First-principles data

a free-standing (101) film of 6 cation layers cut from tetragonal (P42/nmc) ZrO2 (indexed on a 3.6 × 3.6 × 5.2 Å cell, bare, doped with 2 Dy for Zr and 1 O vacancy per 45 Å² cell, dopants in the second cation layer) was studied in LDA on r²SCAN+rVV10 geometries (remark: not checked against measurements), where its incorporation energy per Dy dopant from C-type Dy2O3, with monoclinic ZrO2 as by-product equals -0.623 eV per Dy and its doping-induced change in the vacuum level difference (dopant-side surface minus opposite surface) equals -0.94 eV.